Calculated properties

With GFN1-xTB (tight binding), we obtain for In2GaAlN4 (space group Pm) (+1% uniaxial strain along [001]) an energy relative to the unstrained cell of 0.464 meV/atom and a uniaxial stress, positive in tension of 1.001 GPa. With GFN1-xTB (tight binding), we obtain for zincblende GaN (space group F-43m, no. 216) ((001) in-plane biaxial strain of +1.5%) an energy relative to the unstrained cell of 2.660 meV/atom and a mean in-plane stress, positive in tension of 2.170 GPa. Calculations on Al2AsSb (space group P-4m2, no. 115) ((001) in-plane biaxial strain of +3%) with LAK yield an energy relative to the unstrained cell of 15.13 meV/atom and a mean in-plane stress, positive in tension of 2.880 GPa. Calculations on Fe2CoNi (space group P4/mmm, no. 123) ((001) in-plane biaxial strain of -1.5%) with PET-OMat-S (machine-learned potential) yield an energy relative to the unstrained cell of 2.783 meV/atom and a mean in-plane stress, positive in tension of -2.310 GPa.